otherwise H-terminated 4H-SiC(000$\bar{1}$) with bilayer steps, reaction Br* + H* → HBr(g) (recombinative desorption) at an atom of a step's edge and a top atom bonded to it (Si-Br and C-H), surface cell area 2.62 nm² by rev-vdW-DF2//r²SCAN+rVV10 (remark: r2SCAN+rVV10 missed its lab check on barriers; the saddle may be that of another motion) → activation barrier 3.45 eV, reverse barrier (from the adsorbed products) 0.09 eV, overall barrier (largest rise from any state to a later one, desorption included) 3.71 eV
clean W(110), inhibitor layer of pentanenitrile (bound by BuCN → C5H8N* + ½ H2), 1.48 nm² surface unit cell by RPBE//r²SCAN+rVV10 (remark: r2SCAN+rVV10 missed its lab check on layers' densities and losses) → saturation coverage (until sites run out or further molecules gain over 2.0 eV less than the first) 2.7 molecules per nm²
amorphous In-Zn oxide (In:Zn = 1:3), O atom (neighbours Zn at 1.97 Å (which has 4 O), Zn at 2.00 Å (4 O), Zn at 2.05 Å (4 O), Zn at 2.16 Å (4 O); 1.97 Å from the defect) at an O vacancy (charge +2; the missing O was bonded to 2 In and 2 Zn; nearest metals Zn at 1.8 Å, Zn at 2.4 Å, In at 2.6 Å, Zn at 2.6 Å and In at 2.7 Å), 1 eV broadening, energy scale calibrated to ZnO's measured peak by r²SCAN with a full core hole (remark: such values missed their lab check; a learned potential made the glass) → onset of the O K-edge absorption (where the cross-section reaches 0.25 Mb) 531.43 eV, centroid of the O K-edge absorption (over 528 to 548 eV) 538.48 eV, peak energy of the O K-edge absorption (1st of 4 peaks) 533.7 eV, peak energy of the O K-edge absorption (2nd of 4 peaks) 536.4 eV, peak energy of the O K-edge absorption (3rd of 4 peaks) 542.3 eV, peak energy of the O K-edge absorption (4th of 4 peaks) 546.0 eV
amorphous InGaZnO4 (cooled at 3 K/ps), Zn atom (bonded to 4 O; 2.89 Å from the defect) at an O vacancy holding one H (charge -1; as H on metal; the missing O was bonded to 3 In; nearest metals In at 1.9 Å, In at 1.9 Å, In at 2.0 Å, Zn at 2.9 Å and Ga at 3.5 Å) by LAK on r²SCAN geometries (remark: such values missed their lab check; a learned potential made the glass; metals trap two of the electrons, and in HSE06 such forms are almost never as stable as charge +1; includes a lasting rearrangement of the glass) → quadrupole coupling C_Q of ⁶⁷Zn 19.3 MHz
aqueous conversion of [Zr(H3SiO4)(OH)(H2O)6]²⁺ (dodecahedral, singlet, ligand bound by 1 O, protonated at O ×3) to [Zr(H3SiO4)(OH)(H2O)5]²⁺ (pentagonal bipyramidal, singlet, ligand bound by 1 O, protonated at O ×3), balanced by liquid water; ligand, in any protonation state: silicate by PBE0-D3(BJ)/SMD//B3LYP-D4 with no outer waters (remark: not checked against measurements) → standard Gibbs energy change at 25 °C -10.0 kJ/mol
the gas-phase ion-pair formation e⁻ + CHF2CF2 → C2F4⁺ + H⁻ + e⁻, parent molecule: 1,1,2,2-tetrafluoroethyl radical by r²SCAN-D4//ωB97X-D3(BJ) (remark: not checked against measurements) → thermochemical threshold energy at 0 K 11.11 eV
clean (100) surface of MgO, surface O atom (bonded to H and 5 Mg; donating an H bond to Cl; 0.1 Å above the adsorbate-free surface's top heavy atom) beside reacted HCl (split into Cl (on Mg) and H (on O)), coverage = 0.71/nm2 by PBEsol ΔSCF on r²SCAN+rVV10 geometries (remark: its lab check passed, but had no case like this; other products may be lower) → core-level O 1s binding energy (from the vacuum level of the adsorbate-free surface, calibrated to one measured line) 536.01 eV, core-level O 1s binding-energy shift (relative to the substrate's own line) 1.97 eV
polar orthorhombic (Pca21) Hf$_{0.5}$Zr$_{0.5}$O$_2$ with Dy on 18.8% of the cation sites and compensating vacancies on 4.69% of the O sites, mechanically free, single Hf$_{13}$Zr$_{13}$Dy$_6$O$_{61}$ SQS, monodomain, long axis as 1, polarization as 3, sign of P taken from the fluorite reference by GGA-PBEsol (remark: not checked against measurements; the polar phase is strongly distorted; a more distorted form of the stress-free polar phase is lower) → piezoelectric constant e31 0.49 C/m², piezoelectric constant e32 -0.31 C/m², piezoelectric constant e15 0.15 C/m², piezoelectric constant e24 0.27 C/m²